Computed values

Formula & Symmetry & Theory & Density of states at the Fermi level with spin-orbit coupling [per eV per atom] \\
\hline
Cu2HgO3 & Pmmn & DFT-r2SCAN & 0.013 \\
monoclinic Sn$_2$Zn$_4$Y$_3$ & C2/m, #12 & DFT-r2SCAN & 0.34 \\
monoclinic Sn$_2$In$_2$Ag$_3$ & C2/m, #12 & DFT-r2SCAN & 0.32 \\
tetragonal UY$_2$As$_3$ & I4/mmm, #139 & DFT-r2SCAN & 0.34 \\
monoclinic InAu$_2$Ag$_6$ & C2/c, #15 & DFT-r2SCAN & 0.25 \\
Ir2NiGa & P4/mmm & DFT-r2SCAN & 0.64 \\
cubic SnPtCoSc & F-43m, #216 & DFT-r2SCAN & 0.23 \\
orthorhombic Pt$_4$Sr$_3$Sb$_4$ & Immm, #71 & r2SCAN+rVV10 & 0.33 \\